Task: estimate the DFT (r2SCAN) result for the Ti_Rh + O_i defect complex in Rh in Fm3̄m, No. 225 (108-site supercell, pair separation 4.18 Å, 1 common host neighbor, O coordinated by 4 Rh).
Answer: relaxation volume difference ΔΩ_rel (pair minus sum of isolated defects) -0.3 Å^3, max. displacement of a matrix atom 0.28 Å, QTAIM atomic charge q(Ti) 1.53 e, shortest Ti-Rh interatomic distance 2.53 Å, displacement of Ti from the ideal lattice site 0.05 Å and QTAIM atomic charge q(O) -0.85 e